PET-MAD-S 1.6 (machine-learned potential) run on WSiC₂ (space group R3m, #160), neutral vacant carbon site (3-fold site), pure-element reservoirs, 28-atom supercell finished: E_form = 2.0 eV
GGA-PBEsol run on gallium aluminum arsenide Ga₅AlAs₆ (space group R3, #146), neutral vacant arsenic site (site 4 of 4), pure-element reservoirs, 24-atom supercell (remark: doubtful) finished: E_form = 3.2 eV
rev-vdW-DF2 run on ZrSnS3Se (space group P3m1), neutral Se vacancy, 24-atom cell, from the pure elements finished: E_form = 3.3 eV
PET-OMAD-S (machine-learned potential) run on ordered GaP₀.₅As₀.₅ (space group Pm, #6), neutral copper interstitial defect, pure-element reservoirs, 24-atom supercell finished: E_form = 1.3 eV
r²SCAN+rVV10 run on palladium platinum sulfide PdPt₃S₄ (space group Fmmm, #69), neutral palladium on the platinum site (site 2 of 2), pure-element reservoirs, 24-atom supercell (remark: doubtful: it includes the strain energy of another functional's geometry) finished: E_form = 0.1 eV
GGA-PBEsol run on ordered CoGe₀.₂₅Si₀.₇₅ (space group R3, #146), neutral cobalt on the germanium site, pure-element reservoirs, 32-atom supercell finished: E_form = 1.3 eV
GGA-PBEsol run on NaYS2 (space group R-3m), neutral Y vacancy, 28-atom cell, from the pure elements finished: E_form = 10.0 eV
PBE+D3 run on PbLi₄Se₂I₂ (space group P4/mmm, #123), neutral lead on the selenium site, pure-element reservoirs, 36-atom supercell (remark: doubtful: it includes the strain energy of another functional's geometry) finished: E_form = 4.3 eV